DD-r²SCAN gives a Te-on-O substitution (Te_O) in α-aluminum oxide (net spin 1 μB at charge +5 and 0 μB at charge +4, in a metastable form at charge +4) (remark: it has rearranged away from the named sites; an unsure charge correction; such values missed their lab check) an E_rel (q = +5, from the q = +4 geometry) of 1.39 eV, a mean number of phonons emitted (Huang–Rhys factor) on relaxing in charge state +5 from the charge +4 geometry of 31, an effective phonon frequency ħΩ for charge state +5 in the +5/+4 configuration coordinate diagram of 37 meV, an E_rel (q = +4, from the q = +5 geometry) of 1.35 eV, a mean number of phonons emitted (Huang–Rhys factor) on relaxing in charge state +4 from the charge +5 geometry of 27 and an effective phonon frequency ħΩ for charge state +4 in the +5/+4 configuration coordinate diagram of 41 meV. HSE06 predicts that the F-vacancy pair (F_C–V_C) in 4H-silicon carbide [P6_3mc, No. 186] (on the quasi-cubic site of C and the quasi-cubic site of C, net spin 1 μB at charge 0 and 0 μB at charge -1) (remark: such values missed their lab check) has an E_rel (q = 0, from the q = -1 geometry) of 0.63 eV and an E_rel (q = -1, from the q = 0 geometry) of 0.61 eV. DD-r²SCAN predicts that the W-Zn pair (W_In–Zn_Ga) in monoclinic IGZO (InGaZnO4) [P2/m, No. 10] (with its cations ordered, on the In site with 6 O neighbours at a mean 2.19 Å, net spin 1 μB at charge +1 and 2 μB at charge 0, in a metastable form at charge +1) (remark: such values missed their lab check) has an E_rel (q = +1, from the q = 0 geometry) of 0.99 eV, a mean number of phonons emitted (Huang–Rhys factor) on relaxing in charge state +1 from the charge 0 geometry of 21, an effective phonon frequency ħΩ for charge state +1 in the +1/0 configuration coordinate diagram of 43 meV, an E_rel (q = 0, from the q = +1 geometry) of 1.00 eV, a mean number of phonons emitted (Huang–Rhys factor) on relaxing in charge state 0 from the charge +1 geometry of 21 and an effective phonon frequency ħΩ for charge state 0 in the +1/0 configuration coordinate diagram of 42 meV. HISS predicts that a Tc-on-In substitution (Tc_In) in c-indium(III) oxide (on the In site with 6 O neighbours at a mean 2.19 Å, net spin 1 μB at charge +3 and 2 μB at charge +2) (remark: such values missed their lab check) has an E_rel (q = +3, from the q = +2 geometry) of 1.09 eV, a mean number of phonons emitted (Huang–Rhys factor) on relaxing in charge state +3 from the charge +2 geometry of 26, an effective phonon frequency ħΩ for charge state +3 in the +3/+2 configuration coordinate diagram of 38 meV, an E_rel (q = +2, from the q = +3 geometry) of 1.17 eV, a mean number of phonons emitted (Huang–Rhys factor) on relaxing in charge state +2 from the charge +3 geometry of 30 and an effective phonon frequency ħΩ for charge state +2 in the +3/+2 configuration coordinate diagram of 35 meV. HSE06 gives N on Si's site next to interstitial Ni in diamond cubic Si [Fd-3m] (net spin 1 μB at charge 0 and 0 μB at charge -1) (remark: such values missed their lab check) an E_rel (q = 0, from the q = -1 geometry) of 0.13 eV, a mean number of phonons emitted (Huang–Rhys factor) on relaxing in charge state 0 from the charge -1 geometry of 6.3, an effective phonon frequency ħΩ for charge state 0 in the 0/-1 configuration coordinate diagram of 20 meV, an E_rel (q = -1, from the q = 0 geometry) of 0.14 eV, a mean number of phonons emitted (Huang–Rhys factor) on relaxing in charge state -1 from the charge 0 geometry of 6.7 and an effective phonon frequency ħΩ for charge state -1 in the 0/-1 configuration coordinate diagram of 21 meV. HSE06 predicts that In on Hf's site in HfO2 [Pca21] (net spin 0 μB at charge -1 and 1 μB at charge -2) (remark: one charge is never the lowest (negative U); such values missed their lab check) has an E_rel (q = -1, from the q = -2 geometry) of 1.22 eV, a mean number of phonons emitted (Huang–Rhys factor) on relaxing in charge state -1 from the charge -2 geometry of 25, an effective phonon frequency ħΩ for charge state -1 in the -1/-2 configuration coordinate diagram of 44 meV, an effective phonon frequency ħΩ for charge state -2 in the -1/-2 configuration coordinate diagram of 33 meV and a free-to-bound emission linewidth at 0 K (hole capture in charge state -2) of 0.60 eV. r²SCAN gives the As-B pair (As_N–B_Ga) in wurtzite gallium(III) nitride (net spin 0 μB at charge +2 and 1 μB at charge +1) (remark: one charge would lose its carrier to a band; from an extrapolated curve; such values missed their lab check) an E_rel (q = +2, from the q = +1 geometry) of 0.33 eV and a mean number of phonons emitted (Huang–Rhys factor) on relaxing in charge state +2 from the charge +1 geometry of 8.5. HISS gives the B-Si pair (B_Si–Si_N) in beta-silicon nitride (on the N site with 3 Si neighbours at a mean 1.73 Å, net spin 1 μB at charge -1 and 0 μB at charge -2, in a metastable form at charge -2) (remark: one charge is never the lowest (negative U); the same atoms are lower as another defect; such values missed their lab check) an E_rel (q = -1, from the q = -2 geometry) of 0.74 eV, a mean number of phonons emitted (Huang–Rhys factor) on relaxing in charge state -1 from the charge -2 geometry of 9.3, an effective phonon frequency ħΩ for charge state -1 in the -1/-2 configuration coordinate diagram of 70 meV, an E_rel (q = -2, from the q = -1 geometry) of 0.74 eV, a mean number of phonons emitted (Huang–Rhys factor) on relaxing in charge state -2 from the charge -1 geometry of 9.3 and an effective phonon frequency ħΩ for charge state -2 in the -1/-2 configuration coordinate diagram of 70 meV. HISS gives a Sb-on-Hf substitution (Sb_Hf) in HZO (HfZrO4) [Pc, No. 7] (net spin 1 μB at charge -2 and 0 μB at charge -3, in a metastable form at charge -3) (remark: one charge is never the lowest (negative U); the same atoms are lower as another defect; such values missed their lab check) an E_rel (q = -2, from the q = -3 geometry) of 1.29 eV, a mean number of phonons emitted (Huang–Rhys factor) on relaxing in charge state -2 from the charge -3 geometry of 39, an effective phonon frequency ħΩ for charge state -2 in the -2/-3 configuration coordinate diagram of 28 meV and an effective phonon frequency ħΩ for charge state -3 in the -2/-3 configuration coordinate diagram of 22 meV.